Simulation summary

Calculations on CO on Ge(111) terminated by one Cl atom per surface Ge atom (undissociated, 0.80 molecules/nm²) with r²SCAN+rVV10 yield a surface distortion energy of 0.00 eV, a deformation energy of the adsorbate of 0.00 eV, an adsorbate-slab interaction energy, excluding deformation energies of -0.09 eV, a non-local van der Waals contribution to the adsorption energy of -0.06 eV, a change in zero-point vibrational energy on adsorption of 0.01 eV and a harmonic wavenumber of the highest-frequency adsorbate mode of 2192 cm⁻¹.
Calculations on O3 adsorbate on bixbyite In2O3(111) bearing 10.1 F per nm² from fluorination (undissociated, 0.56 molecules/nm²) with r²SCAN+rVV10 (remark: one of several forms of this termination) yield a surface distortion energy of 0.14 eV, a deformation energy of the adsorbate of 0.04 eV, an adsorbate-slab interaction energy, excluding deformation energies of -0.90 eV, a non-local van der Waals contribution to the adsorption energy of -0.21 eV, a change in zero-point vibrational energy on adsorption of 0.05 eV and a harmonic wavenumber of the highest-frequency adsorbate mode of 1260 cm⁻¹.
With r²SCAN+rVV10, we obtain for GaEt3 adsorbed on bare monoclinic HfO2(001) (undissociated, 0.95 molecules/nm²) (remark: the surface is metastable, as it has a lower form) a surface distortion energy of 0.46 eV, a deformation energy of the adsorbate of 0.86 eV, an adsorbate-slab interaction energy, excluding deformation energies of -3.25 eV and a non-local van der Waals contribution to the adsorption energy of -0.66 eV.
With r²SCAN+rVV10, we obtain for SiMe3(NMe2) adsorbed on hydroxylated monoclinic ZrO2(001), with 7.5 bridging OH per nm² (undissociated, 0.93 molecules/nm²) a surface distortion energy of 0.16 eV, a deformation energy of the adsorbate of 0.04 eV, an adsorbate-slab interaction energy, excluding deformation energies of -1.14 eV and a non-local van der Waals contribution to the adsorption energy of -0.48 eV.